Calculated properties

1. orthorhombic Ge3 La2 Ru1 (Fmmm): r2SCAN mean ε2 over 800–2500 nm (interband only, no Drude term) 27
2. rhombohedral Al1 Cu6 (R-3): r2SCAN mean ε2 over 800–2500 nm (interband only, no Drude term) 20
3. orthorhombic Pd2 Sc3 Si3 (Cmcm): r2SCAN mean ε2 over 800–2500 nm (interband only, no Drude term) 30
4. 1T-CrTe2 (P-3m1): r²SCAN+rVV10 mean ε2 over 800–2500 nm (interband only, no Drude term) 13
5. tetragonal Cr1 Pd1 V2 (P4/mmm): r2SCAN mean ε2 over 800–2500 nm (interband only, no Drude term) 43
6. La2Cu2Ge3 (Cmcm): r2SCAN mean ε2 over 800–2500 nm (interband only, no Drude term) 25
7. monoclinic Cu1 Ga3 Ir1 (C2/m): r2SCAN mean ε2 over 800–2500 nm (interband only, no Drude term) 28
8. tetragonal Ge2 Ta1 (I4/mmm): r2SCAN mean ε2 over 800–2500 nm (interband only, no Drude term) 21
9. CoNi2Sb6 (P-31m): r2SCAN mean ε2 over 800–2500 nm (interband only, no Drude term) 28
10. hexagonal Ga3 Hf3 Ni2 Rh1 (P-62m): r2SCAN mean ε2 over 800–2500 nm (interband only, no Drude term) 23
11. monoclinic Au2 Cu2 Mg1 (C2/m): r2SCAN mean ε2 over 800–2500 nm (interband only, no Drude term) 24
12. PdCu5Au4 (P4/mmm): r2SCAN mean ε2 over 800–2500 nm (interband only, no Drude term) 22
13. orthorhombic Al1 La2 Ru2 (Cmce): r2SCAN mean ε2 over 800–2500 nm (interband only, no Drude term) 31
14. B11 TiCu: r2SCAN mean ε2 over 800–2500 nm (interband only, no Drude term) 22
15. hexagonal C3 Hf4 In1 (P6_3/mmc): r2SCAN mean ε2 over 800–2500 nm (interband only, no Drude term) 23
16. orthorhombic Hf1 La3 P4 (Cmmm): r2SCAN mean ε2 over 800–2500 nm (interband only, no Drude term) 2.1